Computed values

HfZr2TaSe8 [P2/m], S substituting for Se (site 3 of 4), 1 in 16 by r2SCAN (remark: doubtful: it includes the strain energy of another functional's geometry) => substitution energy -0.3 eV
intermetallic Pd4Au3Sn2 (001) [C2/m, monoclinic], 8.4 Å film by PBEsol => surface energy 1.4 J/m²
intermetallic TaPt (110) [P4/mmm, tetragonal], 9.9 Å film by BEEF-vdW (remark: doubtful: it includes the strain energy of another functional's geometry) => surface energy 2.5 J/m²
intermetallic TaV2Ga [P4/mmm, tetragonal], Sn atom occupying a Ga lattice site, 25% Sn by r2SCAN+SOC => density of states within about 0.4 eV of the Fermi level 0.831 states/eV per atom
copper oxide Cu2O3 [Fdd2, orthorhombic] by r2SCAN+D3(BJ) (remark: doubtful: it relaxed to a cell whose proportions differ from the given one's by over 8%) => formation energy -0.5 eV per atom
titanium ruthenium phosphide TiRuP [P31m, trigonal], S atom occupying a P lattice site (next to 6 Ru and 3 Ti), 1 in 9 by r2SCAN => density of states within about 0.4 eV of the Fermi level 0.589 states/eV per atom
intermetallic ScAu3 [Pmmn, orthorhombic] by PBEsol => volume 17 Å³ per atom
intermetallic ZrNiGa [P-62m, hexagonal], Nb atom occupying a Zr lattice site, 1 in 9 by PBEsol => density of states within about 0.4 eV of the Fermi level 0.510 states/eV per atom